DFT results

At the DFT-PBEsol level, a neutral Ca vacancy (site 1 of 2) in Ca3MgIn12 (P4/mmm) (32-atom cell, from the pure elements) (remark: doubtful) shows a defect formation energy of 1.95 eV. According to DFT-HSE06, a neutral N interstitial in Zr7C3N4 (C2/m) (42-atom cell, from the pure elements) (remark: doubtful: it includes the strain energy of another functional's geometry) has a defect formation energy of 2.55 eV. According to DFT-HSE06, the Y_{Mg}[0] defect (site 1 of 2) in CaMg6Y (P-6m2) (pure-element reservoirs, 48-atom supercell) (remark: doubtful: it includes the strain energy of another functional's geometry) has a defect formation energy of 0.37 eV. At the r²SCAN+D3(BJ) level, the V_{K}[0] defect in K2CuP (Cmcm) (pure-element reservoirs, 32-atom supercell) shows a defect formation energy of 1.39 eV. According to PET-OMat-S (machine-learned potential), the V_{In}[0] defect (site 1 of 4) in In4GaAs3Sb2 (Cm) (pure-element reservoirs, 30-atom supercell) has a defect formation energy of 2.28 eV. At the DFT-HSE06 level, the Zn_{V}[0] defect in V2Ir3Zn (P4/mmm) (pure-element reservoirs, 24-atom supercell) (remark: doubtful: it includes the strain energy of another functional's geometry) shows a defect formation energy of 0.44 eV. At the DFT-r2SCAN level, the V_{Ag}[0] defect (site 3 of 3) in Ba2Ag4SbAs3 (P-4m2) (pure-element reservoirs, 30-atom supercell) shows a defect formation energy of 0.29 eV. According to DFT-PBEsol, the O_{i}[0] defect in rhombohedral double perovskite Ba2BiTaO6 (pure-element reservoirs, 40-atom supercell) has a defect formation energy of 0.63 eV.